First-principles data

With TASK, we obtain for a missing Si atom near the SiO₂/4H-SiC(11̄00) interface (1.1 Å deep in the 4H-SiC at interface 2, bonded to 3 C atoms and 1 O atoms) (remark: one site in one model; one charge is only metastable; includes a wider rearrangement of the stack; its rebonding leaves an atom further out short of a bond; not converged with the cell's size; the same calculation in HSE06 missed its lab check) a -3/-4 trap level above the valence band edge of 4H-SiC of 3.57 eV.